Computed values

Formula  Space group  Functional  Fröhlich polaron constant α of conduction electrons  Hole Fröhlich parameter αh  Average LO phonon energy [meV]
NaVTeO5  P2_1/c, no. 14  r2SCAN  6.35  5.79  55